Computed values

Task: estimate the r²SCAN result for Pd migration by the interstitial mechanism in HfO2 (space group Pca21) (path: the lowest for long-range travel along one line, charge +2) (remark: a rival form or path lies close; not checked against measurements).
Answer: activation volume for migration (positive when the barrier increases with pressure) 5.6 Å³, biaxial strain sensitivity of the activation energy for migration, (001) plane, tension positive -64 meV/% and change in migration barrier per unit tensile strain, uniaxial stress along [100] -33 meV/%

Task: estimate the PBEsol result for oxygen-vacancy-assisted migration of oxygen-site nitrogen in rutile SnO2 (space group P42/mnm, no. 136) (path: the lowest for long-range travel along one line, charge +1) (remark: a rival form or path lies close; not checked against measurements).
Answer: activation volume for migration (positive when the barrier increases with pressure) -1.5 Å³, biaxial strain sensitivity of the activation energy for migration, (001) plane, tension positive 63 meV/%, lower limit over orientations of the slope of hopping barrier versus tensile strain, uniaxial loading along [100] -42 meV/% and (∂E_m/∂ε)_max over orientations, uniaxial stress along [100], tension positive 66 meV/%

Q: What does PBEsol give for Ga migration by the interstitial mechanism in MgO (space group Fm-3m) (path: the lowest for long-range travel, charge +1) (remark: a rival form or path lies close; not checked against measurements)?
A: The activation volume for migration (positive when the barrier increases with pressure) is 2.8 Å³, the dE_m/dε for in-plane biaxial strain, (001) plane (ε > 0 in tension, min. over orientations) is -210 meV/%, the rate of change of the diffusion barrier with equibiaxial tensile strain in the (001) plane, highest value over orientations is 48 meV/%, the lower limit over orientations of the slope of hopping barrier versus tensile strain, uniaxial loading along [110] is -151 meV/% and the (∂E_m/∂ε)_max over orientations, uniaxial stress along [110], tension positive is 23 meV/%.

Q: What does r²SCAN give for ruthenium hopping between interstitial positions in c-BN (path: the lowest for long-range travel, charge +1) (remark: a rival form or path lies close; not checked against measurements)?
A: The activation volume for migration (positive when the barrier increases with pressure) is -1.6 Å³, the dE_m/dε for in-plane biaxial strain, (001) plane (ε > 0 in tension, min. over orientations) is 20 meV/%, the rate of change of the diffusion barrier with equibiaxial tensile strain in the (001) plane, highest value over orientations is 114 meV/%, the lower limit over orientations of the slope of hopping barrier versus tensile strain, uniaxial loading along [110] is -126 meV/% and the (∂E_m/∂ε)_max over orientations, uniaxial stress along [110], tension positive is 174 meV/%.

Q: What does r²SCAN give for oxygen-vacancy-assisted migration of oxygen-site nitrogen in wurtzite BeO (path: the lowest for long-range travel within one plane, charge +1) (remark: a rival form or path lies close; not checked against measurements)?
A: The activation volume for migration (positive when the barrier increases with pressure) is 1.3 Å³, the biaxial strain sensitivity of the activation energy for migration, (001) plane, tension positive is 19 meV/%, the lower limit over orientations of the slope of hopping barrier versus tensile strain, uniaxial loading along [100] is -39 meV/% and the (∂E_m/∂ε)_max over orientations, uniaxial stress along [100], tension positive is 98 meV/%.

Q: What does PBEsol give for germanium hopping between interstitial positions in cubic C (space group Fd-3m, no. 227) (path: the lowest for long-range travel, charge +2) (remark: a rival form or path lies close; the same calculation in r2SCAN missed its lab check)?
A: The activation volume for migration (positive when the barrier increases with pressure) is -0.5 Å³, the dE_m/dε for in-plane biaxial strain, (001) plane (ε > 0 in tension, min. over orientations) is -5 meV/%, the rate of change of the diffusion barrier with equibiaxial tensile strain in the (001) plane, highest value over orientations is 64 meV/%, the lower limit over orientations of the slope of hopping barrier versus tensile strain, uniaxial loading along [110] is -330 meV/% and the (∂E_m/∂ε)_max over orientations, uniaxial stress along [110], tension positive is 347 meV/%.

Q: What does HSE06 give for silicon hopping between interstitial positions in AlN (path: the lowest for long-range travel within one plane, charge +4) (remark: depends on the cell's size; a rival form or path lies close; not checked against measurements)?
A: The activation volume for migration (positive when the barrier increases with pressure) is 8.2 Å³, the biaxial strain sensitivity of the activation energy for migration, (001) plane, tension positive is -55 meV/%, the lower limit over orientations of the slope of hopping barrier versus tensile strain, uniaxial loading along [100] is -22 meV/% and the (∂E_m/∂ε)_max over orientations, uniaxial stress along [100], tension positive is -15 meV/%.

Q: What does HSE06 give for indium hopping between interstitial positions in hexagonal La2O3 (space group P-3m1, no. 164) (path: the lowest for long-range travel within one plane, charge +1) (remark: a rival form or path lies close; not checked against measurements)?
A: The activation volume for migration (positive when the barrier increases with pressure) is 18.6 Å³, the biaxial strain sensitivity of the activation energy for migration, (001) plane, tension positive is 147 meV/%, the lower limit over orientations of the slope of hopping barrier versus tensile strain, uniaxial loading along [100] is -17 meV/% and the (∂E_m/∂ε)_max over orientations, uniaxial stress along [100], tension positive is 109 meV/%.

Q: What does r²SCAN give for Te migration by the vacancy mechanism in diamond cubic Si (space group Fd-3m) (path: the lowest for long-range travel, on Si's site, paired with a vacancy of Si, charge 0) (remark: a change of spin could lower the barrier; this method missed its lab check)?
A: The activation volume for migration (positive when the barrier increases with pressure) is -9.3 Å³, the dE_m/dε for in-plane biaxial strain, (001) plane (ε > 0 in tension, min. over orientations) is 54 meV/%, the rate of change of the diffusion barrier with equibiaxial tensile strain in the (001) plane, highest value over orientations is 80 meV/%, the lower limit over orientations of the slope of hopping barrier versus tensile strain, uniaxial loading along [110] is -26 meV/% and the (∂E_m/∂ε)_max over orientations, uniaxial stress along [110], tension positive is 93 meV/%.

Task: estimate the HSE06 result for germanium hopping between interstitial positions in monoclinic HfZrO4 (space group Pc, no. 7) (an ordered alloy, path: the lowest for long-range travel along one line, charge 0) (remark: a rival form or path lies close; not checked against measurements).
Answer: activation volume for migration (positive when the barrier increases with pressure) 3.0 Å³, biaxial strain sensitivity of the activation energy for migration, (001) plane, tension positive -30 meV/% and change in migration barrier per unit tensile strain, uniaxial stress along [100] 68 meV/%

Q: What does PBEsol give for copper-vacancy-assisted migration of copper-site vanadium in Cu (path: the lowest for long-range travel) (remark: this method missed its lab check)?
A: The activation volume for migration (positive when the barrier increases with pressure) is 1.6 Å³, the dE_m/dε for in-plane biaxial strain, (111) plane (ε > 0 in tension, min. over orientations) is -25 meV/%, the rate of change of the diffusion barrier with equibiaxial tensile strain in the (111) plane, highest value over orientations is -18 meV/%, the lower limit over orientations of the slope of hopping barrier versus tensile strain, uniaxial loading along [100] is -65 meV/% and the (∂E_m/∂ε)_max over orientations, uniaxial stress along [100], tension positive is 36 meV/%.

Task: estimate the HSE06 result for indium-vacancy-assisted migration of indium-site beryllium in cubic In2O3 (path: the lowest for long-range travel, charge -4) (remark: the pair may not be bound; a rival form or path lies close; not checked against measurements).
Answer: activation volume for migration (positive when the barrier increases with pressure) 1.7 Å³, dE_m/dε for in-plane biaxial strain, (001) plane (ε > 0 in tension, min. over orientations) -75 meV/%, rate of change of the diffusion barrier with equibiaxial tensile strain in the (001) plane, highest value over orientations 92 meV/%, lower limit over orientations of the slope of hopping barrier versus tensile strain, uniaxial loading along [110] -83 meV/% and (∂E_m/∂ε)_max over orientations, uniaxial stress along [110], tension positive 40 meV/%

Task: estimate the RPBE result for nitrogen hopping between interstitial positions in Rh (path: the lowest for long-range travel) (remark: the same calculation in PBEsol missed its lab check).
Answer: activation volume for migration (positive when the barrier increases with pressure) 3.0 Å³, dE_m/dε for in-plane biaxial strain, (111) plane (ε > 0 in tension, min. over orientations) -182 meV/%, rate of change of the diffusion barrier with equibiaxial tensile strain in the (111) plane, highest value over orientations -28 meV/% and change in migration barrier per unit tensile strain, uniaxial stress along [100] -18 meV/%

Task: estimate the RPBE result for titanium vacancy hopping in alpha-Ti (path: a nearest-neighbour hop in the basal plane) (remark: the same calculation in PBEsol missed its lab check).
Answer: activation volume for migration (positive when the barrier increases with pressure) -1.5 Å³, biaxial strain sensitivity of the activation energy for migration, (001) plane, tension positive 9 meV/%, lower limit over orientations of the slope of hopping barrier versus tensile strain, uniaxial loading along [100] -48 meV/% and (∂E_m/∂ε)_max over orientations, uniaxial stress along [100], tension positive 74 meV/%

Task: estimate the RPBE result for Ni migration by the vacancy mechanism in Mo (space group Im-3m) (path: the lowest for long-range travel, on Mo's site, paired with a vacancy of Mo) (remark: the same calculation in PBEsol missed its lab check).
Answer: activation volume for migration (positive when the barrier increases with pressure) -0.4 Å³, dE_m/dε for in-plane biaxial strain, (110) plane (ε > 0 in tension, min. over orientations) -39 meV/%, rate of change of the diffusion barrier with equibiaxial tensile strain in the (110) plane, highest value over orientations 38 meV/%, lower limit over orientations of the slope of hopping barrier versus tensile strain, uniaxial loading along [100] -14 meV/% and (∂E_m/∂ε)_max over orientations, uniaxial stress along [100], tension positive 11 meV/%

Task: estimate the PBEsol result for tin hopping between interstitial positions in InP (path: the lowest for long-range travel, charge +2) (remark: a rival form or path lies close; the same calculation in r2SCAN missed its lab check).
Answer: activation volume for migration (positive when the barrier increases with pressure) -2.7 Å³, dE_m/dε for in-plane biaxial strain, (001) plane (ε > 0 in tension, min. over orientations) -30 meV/%, rate of change of the diffusion barrier with equibiaxial tensile strain in the (001) plane, highest value over orientations 50 meV/%, lower limit over orientations of the slope of hopping barrier versus tensile strain, uniaxial loading along [110] -62 meV/% and (∂E_m/∂ε)_max over orientations, uniaxial stress along [110], tension positive 65 meV/%

Q: What does HSE06 give for potassium hopping between interstitial positions in ZnO (path: the lowest for long-range travel within one plane, charge +1) (remark: a rival form or path lies close; not checked against measurements)?
A: The activation volume for migration (positive when the barrier increases with pressure) is 4.7 Å³, the biaxial strain sensitivity of the activation energy for migration, (001) plane, tension positive is -97 meV/%, the lower limit over orientations of the slope of hopping barrier versus tensile strain, uniaxial loading along [100] is -30 meV/% and the (∂E_m/∂ε)_max over orientations, uniaxial stress along [100], tension positive is -22 meV/%.

Q: What does PBEsol give for iridium-vacancy-assisted migration of iridium-site indium in Ir (path: the lowest for long-range travel) (remark: this method missed its lab check)?
A: The activation volume for migration (positive when the barrier increases with pressure) is 3.3 Å³, the dE_m/dε for in-plane biaxial strain, (111) plane (ε > 0 in tension, min. over orientations) is -161 meV/%, the rate of change of the diffusion barrier with equibiaxial tensile strain in the (111) plane, highest value over orientations is -76 meV/%, the lower limit over orientations of the slope of hopping barrier versus tensile strain, uniaxial loading along [100] is -200 meV/% and the (∂E_m/∂ε)_max over orientations, uniaxial stress along [100], tension positive is 69 meV/%.

Q: What does PBEsol give for cobalt-vacancy-assisted migration of cobalt-site copper in CaF2-type CoSi2 (path: the lowest for long-range travel) (remark: a rival form or path lies close; not checked against measurements)?
A: The activation volume for migration (positive when the barrier increases with pressure) is 4.1 Å³, the dE_m/dε for in-plane biaxial strain, (001) plane (ε > 0 in tension, min. over orientations) is -67 meV/%, the rate of change of the diffusion barrier with equibiaxial tensile strain in the (001) plane, highest value over orientations is -9 meV/%, the lower limit over orientations of the slope of hopping barrier versus tensile strain, uniaxial loading along [100] is -30 meV/% and the (∂E_m/∂ε)_max over orientations, uniaxial stress along [100], tension positive is 6 meV/%.

Q: What does r²SCAN give for gallium-vacancy-assisted migration of gallium-site aluminum in β-Ga2O3 (path: the lowest for long-range travel along one line, charge -3) (remark: depends on the cell's size; a rival form or path lies close; not checked against measurements)?
A: The activation volume for migration (positive when the barrier increases with pressure) is 5.8 Å³, the biaxial strain sensitivity of the activation energy for migration, (001) plane, tension positive is -57 meV/% and the change in migration barrier per unit tensile strain, uniaxial stress along [100] is 93 meV/%.

Task: estimate the RPBE result for carbon hopping between interstitial positions in hcp Co (path: the lowest for long-range travel within one plane) (remark: this method missed its lab check).
Answer: activation volume for migration (positive when the barrier increases with pressure) 1.8 Å³, biaxial strain sensitivity of the activation energy for migration, (001) plane, tension positive 40 meV/%, lower limit over orientations of the slope of hopping barrier versus tensile strain, uniaxial loading along [100] -25 meV/% and (∂E_m/∂ε)_max over orientations, uniaxial stress along [100], tension positive 30 meV/%

Task: estimate the PBEsol result for yttrium-vacancy-assisted migration of yttrium-site boron in cubic Y2O3 (path: the lowest for long-range travel, charge -3) (remark: a rival form or path lies close; not checked against measurements).
Answer: activation volume for migration (positive when the barrier increases with pressure) 4.4 Å³, dE_m/dε for in-plane biaxial strain, (001) plane (ε > 0 in tension, min. over orientations) -309 meV/%, rate of change of the diffusion barrier with equibiaxial tensile strain in the (001) plane, highest value over orientations 106 meV/%, lower limit over orientations of the slope of hopping barrier versus tensile strain, uniaxial loading along [110] -236 meV/% and (∂E_m/∂ε)_max over orientations, uniaxial stress along [110], tension positive 88 meV/%

Q: What does HSE06 give for oxygen-vacancy-assisted migration of oxygen-site sulfur in m-ZrO2 (path: the lowest for long-range travel within one plane, charge +2) (remark: a rival form or path lies close; not checked against measurements)?
A: The activation volume for migration (positive when the barrier increases with pressure) is 4.7 Å³, the biaxial strain sensitivity of the activation energy for migration, (001) plane, tension positive is -3 meV/% and the change in migration barrier per unit tensile strain, uniaxial stress along [100] is 28 meV/%.

Q: What does HSE06 give for gallium-vacancy-assisted migration of gallium-site lanthanum in GaN (path: the lowest for long-range travel within one plane, charge -3) (remark: a rival form or path lies close; not checked against measurements)?
A: The activation volume for migration (positive when the barrier increases with pressure) is 2.8 Å³, the biaxial strain sensitivity of the activation energy for migration, (001) plane, tension positive is -111 meV/%, the lower limit over orientations of the slope of hopping barrier versus tensile strain, uniaxial loading along [100] is -75 meV/% and the (∂E_m/∂ε)_max over orientations, uniaxial stress along [100], tension positive is -17 meV/%.